## InGaZnO4 in a low-density amorphous state at 4.75 g/cm³, O atom (neighbours In at 2.11 Å (which has 5 O), In at 2.14 Å (5 O), In at 2.26 Å (5 O)), non-defective cell, melt-quench realization 1, spectrum broadened by 1 eV, photon energies calibrated using the experimental ZnO peak
r²SCAN with a full core hole results
remark: such values missed their lab check; a learned potential made the glass
rising-edge energy at 0.25 Mb in the O K-edge absorption spectrum: 530.78 eV
O K-edge XAS intensity-weighted average energy (IWAE, 528–548 eV): 537.91 eV
E_peak (O K-edge XAS, peak 1 of 3): 532.0 eV
energy of the 2nd of 3 maxima in the oxygen K-edge X-ray absorption spectrum: 534.1 eV
O K-edge XAS peak energy E_peak (3rd of 3): 538.3 eV